DFT results

crystal & symmetry & case & method & remark & result \\
\hline
Ge (germanium) & - & Se at a substitutional site & hybrid DFT (HSE06) & an unsure finite-size correction; a charge may not be stable; unreliable, as a larger cell changes the relaxation energy greatly; this method missed its lab check on levels & ⟨ħω⟩ (e⁻ capture, initial q = +2) 24 meV \\
In4AsP3 & P-43m & interstitial Al, an ordered alloy & r²SCAN+rVV10 with HSE06 band edges & a lower state may be missing; an unsure finite-size correction; unreliable, as a larger cell changes the relaxation energy greatly & average vibrational quantum for hole capture by a center of charge +2 31 meV \\
zinc-blende GaAs & F-43m & interstitial Mn & r²SCAN with HSE06 band edges & a lower state may be missing; unreliable, as a larger cell changes the relaxation energy greatly & average vibrational quantum for hole capture by a center of charge +1 22 meV \\
Si (silicon) & - & Re at a substitutional site & hybrid DFT (HSE06) & unreliable, as a larger cell changes the relaxation energy greatly & ⟨ħω⟩ (e⁻ capture, initial q = 0) 43 meV \\
zincblende GeSi & - & Rh incorporated on the Si sublattice & hybrid DFT (HSE06) & unreliable, as a larger cell changes the relaxation energy greatly & ⟨ħω⟩ (e⁻ capture, initial q = +1) 30 meV \\
GeSi$_{3}$ & #115 & Y incorporated on the Si sublattice, chemically ordered alloy, 2g lattice site, coordination shell of 2 Si and 2 Ge with mean radius 2.38 Å & r²SCAN with HSE06 band edges & a charge may not be stable; unreliable, as a larger cell changes the relaxation energy greatly; this method missed its lab check on levels & ⟨ħω⟩ (e⁻ capture, initial q = 0) 15 meV \\
2H-tungsten disulfide & - & Pd incorporated on the W sublattice & hybrid DFT (HSE06) & unreliable, as a larger cell changes the relaxation energy greatly & ⟨ħω⟩ (e⁻ capture, initial q = 0) 23 meV \\